crystal	symmetry	functional	remark	bulk over shear modulus	longitudinal sound speed [km/s]	transverse sound speed [km/s]	mean sound speed [km/s]	Debye temperature [K]	minimum lattice thermal conductivity [W/(m K)]
Ca2Cu3Si	Cm	r²SCAN	metallic, and in good metals electrons carry most of the heat	1.86	4.93	2.76	3.07	347	0.84
Y2Ni3AuGe4	P-4m2	r²SCAN	metallic, and in good metals electrons carry most of the heat	2.49	4.86	2.49	2.78	325	0.84